First-principles data

* Ga₂O₃ in the amorphous phase, O atom (bonded to 3 Ga; 3.15 Å from the defect) at an O vacancy holding two H (charge 0; as two H on metals; the missing O was bonded to 3 Ga; nearest metals Ga at 1.9 Å, Ga at 2.2 Å, Ga at 2.6 Å, Ga at 2.7 Å and Ga at 2.9 Å): r2SCAN meta-GGA (remark: not checked against measurements; a learned potential made the glass; with the core hole its sign may differ) initial-state contribution to the O 1s binding energy shift from the average over O atoms in the defect-free film 0.00 eV, initial-state ΔBE(O 1s) vs. the same atom without the defect -0.30 eV
* a Si vacancy with added 3 H near the interface of Si4O5N2 on Si(001), 1.0 Å into the Si from interface 1: HISS (remark: one site in one model; the same calculation in HSE06 missed its lab check) +1/0 CTL with respect to the VBM of Si 0.73 eV, 0/-1 CTL with respect to the VBM of Si 1.32 eV
* Ni(dmap) adsorbed on Ni/Si-terminated NiSi(111) precovered with 13.0 Si per nm², 1.54 nm² cell, dmap: 1-dimethylamino-2-propoxide: r2SCAN+rVV10//rev-vdW-DF2 (remark: the same calculation in rev-vdW-DF2 missed its lab check on clean surfaces; the surface itself rearranges; the search may have missed a lower arrangement of the layer; the clean surface's cell may differ in width) shift in adsorption energy vs. the clean surface (positive if weaker) 0.19 eV
* gaseous GaH2(hmds), name: (bis(trimethylsilyl)amido)dihydridogallium: ωB97M-V//ωB97X-D3(BJ) Ga(4p) character of the attached electron's orbital at the anion's equilibrium geometry 63 %, Ga(4s) character of the attached electron's orbital at the anion's equilibrium geometry 15 %, H(1s) character of the attached electron's orbital at the anion's equilibrium geometry 10 %, N(2p) character of the attached electron's orbital at the anion's equilibrium geometry 5 %, rms radius of the added electron's orbital at the anion equilibrium geometry 2.1 angstrom
* amorphous SiO₂ surface carrying 4.1 × 10¹⁴ OH/cm², band of the Si-O stretch of OH bonded to Hf and Si (one mode per cell) at the reacting site after the step O-H* + O-Hf(OMe)3* → (O)2Hf(OMe)2* + MeOH (earlier: Hf(OMe)4 monomer binds at O-H and loses OMe as MeOH), slab model with a cell area of 1.5 nm²: DFT (PBEsol) (remark: not checked against measurements; one small patch, and a learned potential made the glass; the product may have lower forms; rough, from few k-points) integrated IR absorption intensity per cell, summed over both in-plane polarisations 270 km/mol
* α-alumina, fluorine-for-oxygen substitution paired with a germanium-for-aluminum substitution (F_{O}–Ge_{Al}), charge +1, spin 1/2, about C1 symmetry, nucleus: Al with 6 O at 1.86 to 1.97 Å, 3.55 Å from the atom with the most spin: r2SCAN on HSE06 geometries (remark: this charge is never the stable one; the isotropic part lacks core polarization) ²⁷Al Fermi contact coupling A_iso 7.72 MHz, axial part b of the aluminum-27 hyperfine interaction (A∥ = A_iso + 2b) 0.89 MHz
* the reaction Rh(MeCp)(chd)* → Rh(chd)* + (MeCp)* on Rh(111) precovered with 10.2 H per nm², 1.57 nm² cell, chd: 1,3-cyclohexadiene: RPBE//rev-vdW-DF2 (remark: the path may rise further; any barrier to entering the layer is left out; only an estimate, as no saddle converged) E_TS − E(gas-phase reactant) 1.50 eV
* gaseous Pb(C14H24P)2 (C14H24P has SMILES Cc1c(C(C)(C)C)[p-]c(C(C)(C)C)c1C), from the crystalline phase in P21/c with Z_prim = 4: rev-vdW-DF2 dipole moment magnitude 2.96 D, mean Pb-P bond length 2.875 angstrom
* SiHI₂ adsorbed on the Si-terminated (101̄2) face of TaSi₂ after preadsorption of 3.9 N(CH₃)₂ species per nm², periodic surface cell of 1.53 square nanometres: optB88-vdW//rev-vdW-DF2 (remark: the same calculation in rev-vdW-DF2 missed its lab check on clean surfaces; the layer rearranges into a higher form than its reference, and a lower one may exist) formation energy E_f with respect to gaseous HI, SiH₄ and H₂ -1.53 eV
* indium gallium oxide (amorphous, 2 In per 1 Ga), O atom (bonded to 2 In and 2 Ga; 3.44 Å from the defect) at interstitial H (charge -1; as a hydroxyl; nearest metals Ga at 2.6 Å, In at 2.7 Å, In at 2.7 Å, In at 2.8 Å and Ga at 3.0 Å): r2SCAN meta-GGA (remark: not checked against measurements; a learned potential made the glass; it may ionize in a larger cell; metals trap two of the electrons, and in HSE06 such forms are almost never as stable as charge +1; without the cell's charged background, about 0.2 eV higher per unit of positive charge; with the core hole its sign may differ) initial-state contribution to the O 1s binding energy shift from the average over O atoms in the defect-free film 0.19 eV, initial-state ΔBE(O 1s) vs. the same atom without the defect 0.00 eV
* amorphous In-Ga-Zn oxide (In:Ga:Zn = 3:2:1), In atom (bonded to 5 O; 3.52 Å from the defect) at interstitial H (charge +1; as a hydroxyl; nearest metals In at 2.5 Å, In at 2.5 Å, In at 2.6 Å, In at 3.1 Å and Ga at 3.3 Å): HSE06 on r2SCAN geometries (remark: such values missed their lab check, which had only other elements; a learned potential made the glass) C_Q(¹¹⁵In) -309 MHz
* hafnon (hafnium silicate), cobalt-for-hafnium substitution (Co_{Hf}), charge -3, spin 1, about C2v symmetry, nucleus: O with 1 Si at 1.63 Å and 2 Hf at 2.05 to 2.38 Å, 4.57 Å from the atom with the most spin, mean of 2 alike: DD-PBE0 on HSE06 geometries a_iso(¹⁷O) -1.29 MHz, anisotropic ¹⁷O hyperfine coupling constant b (A∥ = a + 2b) -0.20 MHz, oxygen-17 quadrupole coupling constant (QCC) -2.92 MHz, Voronoi spin population of the atom 0.001 electrons
* Sn-doped InGaZnO₄ (R3m, 4% of Zn sites, 4.9×10²⁰ cm⁻³), gallium and zinc occupying different crystal layers, neutral dopant superlattice, r2SCAN cell parameters of the undoped host, SOC excluded: LAK on r2SCAN geometries (remark: not checked against measurements) number of free electrons per dopant atom 2
* O vacancy with extra F near the Si(001)/SiO₂ interface, model 3, depth in a-SiO₂ = 0.4 Å, relative to interface 1: HISS (remark: one site in one model; one charge is only metastable; the passivant doesn't stay bonded at the defect; its rebonding leaves an atom further out short of a bond; its depth differs with its charge; the same calculation in HSE06 missed its lab check) 0/-1 CTL with respect to the VBM of Si 1.42 eV
* surface reaction Al(N(CH₃)₂)F(ads) → AlF(ads) + N(CH₃)₂(ads) on RuAl(110) with Al/Ru termination: RPBE//rev-vdW-DF2 (remark: this method puts whole depositions too far uphill) surface reaction energy ΔE, each adsorbate in its own cell 0.41 eV
* bare θ-TaN(0001), ending in Ta, O atom (in C2H5O; bonded to C, and to 3 Ta of the surface) of reacted EtOH (split into C2H5O (on Ta) and H (on Ta)), adsorption density 1.12 nm⁻²: r2SCAN+rVV10 (remark: the surface is metastable, as it has a lower form; other products may be lower) length of the O–C bond 1.47 angstrom, shortest adsorbate–surface O–Ta distance 2.07 angstrom, distance from O to the farthest surface Ta atom bonded to it 2.26 angstrom, height above the topmost non-hydrogen atom of the adsorbate-free surface 1.4 angstrom
* baddeleyite (zirconia), aluminum-for-zirconium substitution paired with a hydrogen interstitial (Al_{Zr}–Hᵢ), charge -1, spin 1/2, about C1 symmetry, nucleus: Zr with 7 O at 2.08 to 2.25 Å, 3.31 Å from the atom with the most spin: r2SCAN on HSE06 geometries (remark: not checked against measurements; this charge is never the stable one) quadrupolar coupling constant of ⁹¹Zr -17.1 MHz
* product complex of the gas-phase ligand exchange Ti(CH3CH(CH3)O)4 + SiH2Cl2 → Ti(CH3CH(CH3)O)3Cl + SiH2ClOCH(CH3)2, singlet state: ωB97X-D3(BJ) r(Ti–O) of the scissile bond 2.21 angstrom, MBO(Ti–O) for the bond broken during the reaction 0.27, r(Si–Cl) of the scissile bond 4.43 angstrom, MBO(Si–Cl) for the bond broken during the reaction 0.00, distance between the Ti and Cl atoms that become bonded in the reaction 2.26 angstrom, MBO of the Ti–Cl bond that forms in the reaction 0.98
* aqueous Ga(OH)F(H₂O)-NHGa(OH)₂(H₂O) + OH⁻ reaction (Ga–N cleavage, GaN cluster model), hydrolysis in 1 M etchant with 3 extra explicit solvent waters: ωB97M-V/SMD//B3LYP-D4 (remark: this method missed its lab check; the change with temperature is unreliable; the metal has fewer neighbors than in many solids, so may react far more easily than its film; the metal may hold too few waters; ωB97M-V's barriers on metals are below measured ones; forms with a further bridge, which can be much lower, were left out) effective activation Gibbs energy at 80 °C (maximum rise above the lowest preceding minimum, reactants included) 54.8 kJ/mol, per-bond log10 TST rate (rate in s⁻¹) for 1 M etchant at T = 80 °C 4.8
* hydroxylated monoclinic HfO2(001), with 7.6 bridging OH per nm², band of the bend of OH bonded to two Hf (the 2nd highest in wavenumber of 3 such; 3 modes per cell) at the reacting site after the step O-H* + O-MoO2Cl* → (O)2MoO2* + HCl (earlier: MoO2Cl2 binds at O-H and loses Cl as HCl), 1.1 nm² cell: r2SCAN+rVV10 (remark: not checked against measurements; the product may have lower forms) out-of-plane IR intensity per cell 39 km/mol
* uncovered (111) face of iridium, C atom (in C10H9Co2O4; bonded to 3 H and C; one of 3 alike) of reacted dicobalt hexacarbonyl tert-butylacetylene (split into C10H9Co2O4 (on Ir), 2 × CO (on Ir) and H (on Ir)), adsorption density 0.63 nm⁻²: RPBE ΔSCF on r2SCAN+rVV10 geometries (remark: its lab check passed, but had no case like this; other products may be lower; a charge-transfer final state, so the main line may lie higher) E_B(C 1s) (E_F = 0, calibrated to one experimental line) 283.65 eV
* F-43m AlAs host with selenium incorporated at 1.56% of the arsenic lattice positions (3.4×10²⁰ cm⁻³), non-SOC calculation, ordered array of neutral impurities, host at its undoped r2SCAN lattice constants: LAK on r2SCAN geometries (remark: the same calculation in HSE06 missed its lab check) theoretical doping-induced band gap change between the host-like band edges -0.003 eV
* tantalum diboride (TaB₂) (P6/mmm), vacancy-mediated migration of magnesium, replacing tantalum, with a tantalum-site vacancy as its partner: r2SCAN meta-GGA (remark: this method missed its lab check; the ideal crystal is unstable in this method; a structure wasn't relaxed in its final electronic state) extrinsic diffusion activation energy (fixed vacancy concentration) 6.43 eV
* C-type Y₂O₃, Mn replacing Y, charge -1, spin 5/2, on the Y site with 6 O at a mean 2.28 Å, about S6 symmetry, nucleus: Mn with 6 O at 2.30 Å, part of the defect and with the most spin: r2SCAN on HSE06 geometries (remark: transition-metal guests' couplings missed their lab check; the orbital term is left out, and may be large) isotropic part of the manganese-55 hyperfine interaction -128 MHz, ⁵⁵Mn dipolar HFC constant (A∥ − A_iso)/2 -1.75 MHz
* Si vacancy close to the SiO₂/strained Si₀.₅Ge₀.₅(001) interface (in-plane lattice constant of Si), Si₀.₅Ge₀.₅ side, 4.9 Å from interface 1, Ge_2Si_2 site, E_F at Si₀.₅Ge₀.₅ VBM, Si chemical potential from Si: HISS (remark: one site in one model; a nearby site is lower; a lower state of another sort isn't counted; not checked against measurements) ΔH_f (q = -1) 4.20 eV, ΔH_f (q = -2) 5.01 eV
* P_In defect close to the pseudomorphic In₀.₅Ga₀.₅As-on-InP(001) interface, InP side of interface 1, depth 6.8 Å, 4 P first neighbours: HSE06 hybrid DFT (remark: one site in one model) M_tot (spin) for charge state +2 0.00 μB, shortest bond length of the P atom, to P, charge state +2 2.252 angstrom, IAO charge on the phosphorus atom (q = +2) 0.47 e
* tetragonal strontium titanate (I4/mcm), tungsten-for-titanium substitution (W_{Ti}), charge +1, spin 1/2, about C1 symmetry, nucleus: Ti with 6 O at 1.88 to 2.02 Å, 3.92 Å from the atom with the most spin: HSE06 hybrid DFT (remark: not checked against measurements; some of the distortion may be the host's own) C_Q(⁴⁷Ti) -2.88 MHz, asymmetry parameter η 0.41
* amorphous InGaZnO4 with 6.9 OH per nm², O atom (in Cl2HOSi; bonded to H and Si; donating an H bond to O) of the adsorbed product of the step O-SiCl3* + H2O → O-SiCl2(OH)* + HCl (earlier: SiCl4 binds at O-H and loses Cl as HCl), coverage 0.86 per nm²: r2SCAN+rVV10 (remark: one small patch, and a learned potential made the glass; the surface is metastable, as it has a lower form; the product may have lower forms) length of the O–H bond 1.00 angstrom, length of the O–Si bond 1.60 angstrom, H···acceptor distance of the hydrogen bond donated to O 1.64 angstrom, height above the topmost non-hydrogen atom of the adsorbate-free surface 1.2 angstrom
* rhombohedral yttrium oxyfluoride (R3̄m), lithium-for-yttrium substitution (Li_{Y}): r2SCAN meta-GGA (remark: this charge state isn't settled) closest lithium–fluorine distance, charge state +3 1.92 angstrom, off-center displacement of Li (charge state +3) 1.10 angstrom, closest lithium–fluorine distance, charge state +2 1.97 angstrom, off-center displacement of Li (charge state +2) 0.96 angstrom, closest lithium–fluorine distance, charge state +1 1.99 angstrom, off-center displacement of Li (charge state +1) 0.76 angstrom
* HZO (HfZrO₄) (Pc), magnesium-for-hafnium substitution paired with a tungsten-for-hafnium substitution (Mg_{Hf}–W_{Hf}), polar orthorhombic polymorph, (001) planes occupied alternately by hafnium and zirconium, defect with net charge -1, electron spin 1/2 and symmetry close to C1: DD-PBE0 on HSE06 geometries total net spin on hafnium atoms 0.01 electrons, total net spin on magnesium atoms 0.00 electrons, total net spin on oxygen atoms 0.21 electrons, total net spin on tungsten atoms 0.74 electrons, total net spin on zirconium atoms 0.04 electrons
* O vacancy near the a-Al₂O₃/SnO(001) interface, 2.7 Å into the SnO from interface 1, total charge 0, reaction: the O vacancy + H2 → 2 H on its cations: HSE06+D3(BJ) + transition-state theory with a kT/h prefactor (remark: one path at one site in one model; not checked against measurements) decadic logarithm of the forward rate constant in 1/s, corrected for zero-point energy, at 125 °C -0.4, decadic logarithm of the forward rate constant in 1/s, corrected for zero-point energy, at 400 °C 5.3, decadic logarithm of the ZPVE-corrected rate constant of the reverse reaction in s⁻¹ at 125 °C 1.6, decadic logarithm of the ZPVE-corrected rate constant of the reverse reaction in s⁻¹ at 400 °C 6.5
* a-InGaZnO (In:Ga:Zn = 2:1:3), O atom (bonded to 4 Zn at 1.90 to 2.10 Å), defect-free, melt-quenched sample 4: r2SCAN with semicore states (remark: such values missed their lab check; a learned potential made the glass) ¹⁷O quadrupole coupling C_Q (eQV_zz/h) 4.20 MHz